First-principles data

aqueous oxidation of the Si-As bond of SiH2(OH)-AsH2 (a cluster model of arsenic-doped silicon) by ClO⁻, +3 explicit H2O, 1 M etchant, 1-step oxidation; LC-ωPBE-D3(BJ)/SMD//B3LYP-D4 (remark: this method missed its lab check; the change with temperature is unreliable; only the oxidant's O transfer was searched, and its Cl transfer may be much faster); log10 of the Eyring rate per bond in s⁻¹ (80 °C, 1 mol/L of etchant): 5.3
Si-C scission in SiF3-C6H5 by H3O⁺-mediated hydrolysis in water, modelling a low-k film before or after plasma exposure, explicit solvation by 3 further H2O, 1 mol dm⁻³ etchant, by an associative mechanism; LC-ωPBE-D3(BJ)/SMD//B3LYP-D4 (remark: this method missed its lab check; the change with temperature is unreliable; probably too high, as the hydronium must stay beside the bond); log10 of the Eyring rate per bond in s⁻¹ (80 °C, 1 mol/L of etchant): -10.6; log10 of the Eyring rate per bond in s⁻¹ (160 °C, 1 mol/L of etchant): -8.3
Si–Ge bond-breaking reaction in the etching of SiGe by aqueous OH⁻ with N(CH3)4⁺, modeled by the Si(OH)3-GeH3 cluster, 3 more waters included explicitly, 1 mol dm⁻³ etchant with its components already associated, proceeds associatively; PBE0-D3(BJ)/SMD//B3LYP-D4 (remark: this method missed its lab check; the change with temperature is unreliable; ωB97M-V's barriers for Ge and SiGe are far above those from measured etch rates); log10 of the Eyring rate per bond in s⁻¹ (80 °C, 1 mol/L of preassociated etchant): 3.3
HF-mediated Si–Ge bond scission in the SiGe model cluster Si(GeH3)(OH)2-GeH3 in water, 1 additional explicit water molecule(s), etchant 1 mol/L, associative pathway; r2SCAN-D4/SMD//B3LYP-D4 (remark: this method missed its lab check; the change with temperature is unreliable; ωB97M-V's barriers for Ge and SiGe are far above those from measured etch rates); log10 of the Eyring rate per bond in s⁻¹ (80 °C, 1 mol/L of etchant): 0.8
the aqueous cleavage of the Si-O bond of Si(CH3)3-OH (a cluster model of a low-k organosilicate) by acid hydrolysis with H3O⁺, 3 further explicit waters, etchant at 1 mol/L, direct path with no adduct; LC-ωPBE-D3(BJ)/SMD//B3LYP-D4 (remark: this method missed its lab check; the change with temperature is unreliable; a lower path may exist; probably too high, as the hydronium must stay beside the bond); log10 of the Eyring rate per bond in s⁻¹ (80 °C, 1 mol/L of etchant): 1.2; log10 of the Eyring rate per bond in s⁻¹ (160 °C, 1 mol/L of etchant): 2.1
the aqueous oxidation of the Ge-Si bond of GeH3-SiH3 (a cluster model of SiGe) by H2O2 with F⁻, 3 further explicit waters, etchant at 1 mol/L, its parts already together, multistep oxidation; r2SCAN-D4/SMD//B3LYP-D4 (remark: this method missed its lab check; the change with temperature is unreliable; ωB97M-V's barriers for Ge and SiGe are far above those from measured etch rates); log10 of the Eyring rate per bond in s⁻¹ (80 °C, 1 mol/L of preassociated etchant): 2.2
Al–N bond scission in Al(OH)2(H2O)-NH2, a molecular model of AlN, via acidic hydrolysis with H3O⁺ in water, 1 M etchant, +3 explicit H2O, hydrolytic cleavage; PBE0-D3(BJ)/SMD//B3LYP-D4 (remark: this method missed its lab check; the change with temperature is unreliable; the metal has fewer neighbors than in many solids, so may react far more easily than its film; the metal may hold too few waters; ωB97M-V's barriers on metals are below measured ones); log10 of the Eyring rate per bond in s⁻¹ (80 °C, 1 mol/L of etchant): 6.8; log10 of the Eyring rate per bond in s⁻¹ (160 °C, 1 mol/L of etchant): 6.1
the aqueous cleavage of the Si-F bond of Si(SiH3)3-F (a cluster model of silicon after a halogen's etch) by acid hydrolysis with H3O⁺, 2 further explicit waters, etchant at 1 mol/L, direct path with no adduct; DLPNO-CCSD(T)/CBS//B3LYP-D4 plus ωB97M-V/SMD solvation (remark: this method missed its lab check; the change with temperature is unreliable; probably too high, as the hydronium must stay beside the bond); log10 of the Eyring rate per bond in s⁻¹ (80 °C, 1 mol/L of etchant): -1.7; log10 of the Eyring rate per bond in s⁻¹ (160 °C, 1 mol/L of etchant): -0.6
Ge(SiH3)3-H + NH2O⁻ (aqueous Ge-H cleavage, SiGe cluster model), explicit solvation by 3 further H2O, 1 mol dm⁻³ etchant, by an associative mechanism; r2SCAN-D4/SMD//B3LYP-D4 (remark: this method missed its lab check; the change with temperature is unreliable; ωB97M-V's barriers for Ge and SiGe are far above those from measured etch rates); log10 of the Eyring rate per bond in s⁻¹ (80 °C, 1 mol/L of etchant): -5.7
Si–C bond cleavage by aqueous F⁻ in the low-k organosilicate cluster model Si(OH)3-CH3, 1 M etchant, no further explicit water, associative path; ωB97M-V/C-PCM//B3LYP-D4 (remark: this method missed its lab check; the change with temperature is unreliable; B3LYP-D4 and ωB97M-V disagree, so the saddle may be misplaced; with so few waters the barrier may be far off); log10 of the Eyring rate per bond in s⁻¹ (80 °C, 1 mol/L of etchant): -4.0
Si-O bond breaking by HF(aq) plus H3O⁺(aq) in SiGe modeled as a Si(GeH3)3-OH cluster, 3 more waters included explicitly, 1 mol dm⁻³ etchant with its components already associated, proceeds associatively; ωB97M-V/C-PCM//B3LYP-D4 (remark: this method missed its lab check; the change with temperature is unreliable; rough, as its top isn't a saddle); log10 of the Eyring rate per bond in s⁻¹ (80 °C, 1 mol/L of preassociated etchant): 1.5
reaction in which water breaks the Si-H bond of aqueous SiH(OH)2-H, model with 3 extra explicit waters, reacting associatively in pure water; ωB97M-V/C-PCM//B3LYP-D4 (remark: this method missed its lab check; the change with temperature is unreliable); log10 of the Eyring rate per bond in s⁻¹ (80 °C, in pure water): -4.2; log10 of the Eyring rate per bond in s⁻¹ (160 °C, in pure water): -2.6